| crystal | system | functional | remark | site-averaged aa component of the K Born effective charge tensor [e] | average Born effective charge of K along the b axis [e] | mean Z*<sub>cc</sub>(K) [e] | site-averaged aa component of the Hf Born effective charge tensor [e] | average Born effective charge of Hf along the b axis [e] | mean Z*<sub>cc</sub>(Hf) [e] |
|---|---|---|---|---|---|---|---|---|---|
| perovskite SrHfO<sub>3</sub> doped with Bi and K on the Sr site (1 and 1 per 8 formula units, respectively) | unstressed, most stable arrangement identified, Pm space group, pseudo-cubic notation with a ≤ b ≤ c | PBEsol on r2SCAN+rVV10 geometries | not checked against measurements | 1.20 | 1.26 | 1.17 | 5.79 | 5.61 | 5.69 |